{"compound": "glassy Al3O3N", "system": "reaction Al-O + NH3 → Al-NH2 + H-O of one molecule with one Al-O bond, O bound to 3 Al is displaced from Al with 3 O and 2 N ligands, at a single representative 1.98 Å bond forming Al–O–Al angles of 88° and 123°", "method": "PBE0-D3(BJ) on r²SCAN+rVV10 geometries", "remark": "not checked against measurements; a learned potential made the glass; other bonds change too; the search is unsure in glasses with a metal", "energy of the molecule beside the bond before it reacts (relative to the free gas and the empty glass) [eV]": 2.67}
{"compound": "glassy MgAl2O4", "system": "reaction Al-O + HF → Al-F + H-O of one molecule with one Al-O bond, at one 1.76 Å bond picked for a low transition state, with the attacked Al bonded to 4 O, and the leaving O to 2 Al and 1 Mg at angles of 109° and 151° to the bond, with the molecule beside it, before it reacts", "method": "r²SCAN+rVV10", "remark": "a learned potential made the glass; other bonds change too", "distance from the attacked Al to the leaving O [Å]": 1.80, "distance from the attacked Al to the molecule's F [Å]": 2.91, "distance from the molecule's F to the transferred H [Å]": 1.02, "distance from the leaving O to the transferred H [Å]": 1.43}
{"compound": "a free-standing (100) film of 7 cation layers cut from rock salt (Fm-3m) MgO", "system": "3×3 cell, bare, doped with 1 Ba for Mg per 79 Å² cell, dopants in the middle layers", "method": "r²SCAN+rVV10", "remark": "not checked against measurements; the k-mesh can miss a band edge", "ionisation energy (mean of both faces) [eV]": 4.88, "electron affinity (mean of both faces) [eV]": 1.21, "theoretical band gap (counting any surface states) [eV]": 3.66}
{"compound": "GaF3(01-12) at its fivefold site", "system": "ligand transfer F* + Al(C2H5)3 → C2H5* + AlF(C2H5)2, which hands C2H5 to a top Ga atom (originally bonded to 5 F), 2.01 nm² surface cell", "method": "transition-state theory on ωB97M-V//r²SCAN+rVV10", "remark": "r2SCAN+rVV10 missed its lab check on barriers; a lower path may exist; the products lie above the transition state", "log10 of the rate constant of crossing the barrier in s⁻¹ (from the adsorbed state, 150 °C)": 6.6, "log10 of the rate constant of crossing the barrier in s⁻¹ (from the adsorbed state, 250 °C)": 7.8, "log10 of the rate constant of crossing the barrier in s⁻¹ (from the adsorbed state, 350 °C)": 8.5}